Crystal & Symmetry & System & Functional & Result \\
\hline
MnBaS₂O₈ & R3̄, no. 148 & Cl incorporated on the O sublattice (Cl_O) (3-fold site), 1 in every 32 substituted & r²SCAN & a-axis length 5.042 Å; c 22.47 Å; ΔV/V (per-atom volumes) 4.350 % \\
Mg4La3 & I4/mmm & - & r²SCAN & a-axis length 3.479 Å; c 33.86 Å; D_calc 4.163 g/cc; average nearest-neighbor distance 3.275 Å; shortest interatomic contact 3.122 Å \\
Zn₂Si₂As₃Sb & C2, no. 5 & - & r²SCAN & a-axis length 12.49 Å; lattice parameter b 5.718 Å; c 5.745 Å \\
TaNb2WC3 & R3m & - & r²SCAN & a-axis length 3.097 Å; c 30.61 Å \\
TiPtSi & Pnma & Al substituting for Pt, 1 in 8 & r²SCAN & a-axis length 6.325 Å; lattice parameter b 3.803 Å; c 7.376 Å; avg. dopant–NN distance (12 neighbors) 2.741 Å; ΔV/V (per-atom volumes) 0.062 % \\
CuCNS & P6₃mc, no. 186 & Rh incorporated on the Cu sublattice (Rh_Cu), 25% Rh-doped & r²SCAN & a-axis length 3.719 Å; c 11.12 Å; ΔV/V (per-atom volumes) -1.809 % \\
In₁₂ScSr₃ & P4/mmm, no. 123 & - & r²SCAN & a-axis length 4.759 Å; c 18.85 Å \\
La₄SrTe₅ & I4/mmm, no. 139 & - & r²SCAN & a-axis length 4.607 Å; c 32.73 Å \\